Simulation summary

Within r2SCAN, LiZn$_{13}$ in Fm-3c is found to have a volume-normalized absorption cross section of a small nanosphere in water (400–700 nm) of 7.3 μm²/μm³ and a volume-normalized absorption cross section of a small nanosphere in water (700–1350 nm) of 1.9 μm²/μm³.
PdTi$_2$Se$_6$ in C2/m was studied in r2SCAN+rVV10, where its volume-normalized absorption cross section of a small nanosphere in water (400–700 nm) equals 12 μm²/μm³ and its volume-normalized absorption cross section of a small nanosphere in water (700–1350 nm) equals 5.5 μm²/μm³.
Sc$_3$MgAu$_4$ in R-3m was studied in r2SCAN, where its volume-normalized absorption cross section of a small nanosphere in water (400–700 nm) equals 29 μm²/μm³ and its volume-normalized absorption cross section of a small nanosphere in water (700–1350 nm) equals 5.2 μm²/μm³.
Within r2SCAN+rVV10, Bi$_4$SeS$_2$ in R-3m is found to have a volume-normalized absorption cross section of a small nanosphere in water (400–700 nm) of 7.5 μm²/μm³ and a volume-normalized absorption cross section of a small nanosphere in water (700–1350 nm) of 4.5 μm²/μm³.
Within r2SCAN, Yb$_3$Ge$_8$ in P-1 is found to have a volume-normalized absorption cross section of a small nanosphere in water (400–700 nm) of 9.7 μm²/μm³ and a volume-normalized absorption cross section of a small nanosphere in water (700–1350 nm) of 4.7 μm²/μm³.
Within r2SCAN+rVV10, NiGeTe$_4$ in P2/m is found to have a volume-normalized absorption cross section of a small nanosphere in water (400–700 nm) of 18 μm²/μm³ and a volume-normalized absorption cross section of a small nanosphere in water (700–1350 nm) of 4.8 μm²/μm³.
Within r2SCAN, Au$_2$GeSb in Pmmn is found to have a volume-normalized absorption cross section of a small nanosphere in water (400–700 nm) of 14 μm²/μm³ and a volume-normalized absorption cross section of a small nanosphere in water (700–1350 nm) of 3.0 μm²/μm³.
La2MoC2 in P42/mnm was studied in r2SCAN, where its volume-normalized absorption cross section of a small nanosphere in water (400–700 nm) equals 15 μm²/μm³ and its volume-normalized absorption cross section of a small nanosphere in water (700–1350 nm) equals 4.9 μm²/μm³.
Within r2SCAN, FeCo$_2$NiN in P4/mmm is found to have a volume-normalized absorption cross section of a small nanosphere in water (400–700 nm) of 15 μm²/μm³ and a volume-normalized absorption cross section of a small nanosphere in water (700–1350 nm) of 5.3 μm²/μm³.
Within r2SCAN+rVV10, La8SnBi4Te3 in R-3m is found to have a volume-normalized absorption cross section of a small nanosphere in water (400–700 nm) of 11 μm²/μm³ and a volume-normalized absorption cross section of a small nanosphere in water (700–1350 nm) of 6.1 μm²/μm³.
Li$_3$Sc$_3$SnGe$_2$ in P-62m was studied in r2SCAN, where its volume-normalized absorption cross section of a small nanosphere in water (400–700 nm) equals 14 μm²/μm³ and its volume-normalized absorption cross section of a small nanosphere in water (700–1350 nm) equals 3.3 μm²/μm³.
Within r2SCAN, Y$_2$CuZn$_3$ in Pmm2 is found to have a volume-normalized absorption cross section of a small nanosphere in water (400–700 nm) of 36 μm²/μm³ and a volume-normalized absorption cross section of a small nanosphere in water (700–1350 nm) of 4.6 μm²/μm³.
Within r2SCAN, Y$_2$PSe in R-3m is found to have a volume-normalized absorption cross section of a small nanosphere in water (400–700 nm) of 9.3 μm²/μm³ and a volume-normalized absorption cross section of a small nanosphere in water (700–1350 nm) of 25 μm²/μm³.
La$_6$Te$_3$SeS$_2$ in C2/m was studied in r2SCAN+rVV10, where its volume-normalized absorption cross section of a small nanosphere in water (400–700 nm) equals 22 μm²/μm³ and its volume-normalized absorption cross section of a small nanosphere in water (700–1350 nm) equals 15 μm²/μm³.
Within r2SCAN, Zr$_5$H$_8$ in I4/m is found to have a volume-normalized absorption cross section of a small nanosphere in water (400–700 nm) of 19 μm²/μm³ and a volume-normalized absorption cross section of a small nanosphere in water (700–1350 nm) of 6.2 μm²/μm³.
LaMgSi in P4/nmm was studied in r2SCAN, where its volume-normalized absorption cross section of a small nanosphere in water (400–700 nm) equals 10 μm²/μm³ and its volume-normalized absorption cross section of a small nanosphere in water (700–1350 nm) equals 3.3 μm²/μm³.